Calculated properties

cubic boron arsenide (F-43m, #216), under uniaxial tension along [211], all other stress components relaxed by r²SCAN → distance between the B-As neighbours that the load stretches most (at 0% tensile strain) 2.072 Å, distance between the B-As neighbours that the load stretches most (at 1% tensile strain) 2.086 Å, distance between the B-As neighbours that the load stretches most (at 2.5% tensile strain) 2.107 Å, distance between the B-As neighbours that the load stretches most (at 5% tensile strain) 2.146 Å, distance between the B-As neighbours that the load stretches most (at 7.5% tensile strain) 2.189 Å, distance between the B-As neighbours that the load stretches most (at 10% tensile strain) 2.239 Å